Calculated properties

formula & space group & case & theory & net magnetic moment [μB per atom] \\
\hline
tetragonal Fe$_2$MnNi$_3$ & P4/nmm, no. 129 & (100) surface, d$_{slab}$ = 10.4 Å & DFT-PBEsol & 1.68 \\
orthorhombic Co$_2$Cu$_5$ & Immm, no. 71 & (100) surface, d$_{slab}$ = 6.1 Å & DFT-PBEsol & 0.46 \\
Mg2MnNi3 & P63/mmc & - & HISS & 0.77 \\
tetragonal Fe$_2$Ir$_3$Zn & P4/mmm, no. 123 & (110) surface, d$_{slab}$ = 7.6 Å & DFT-r2SCAN & 1.22 \\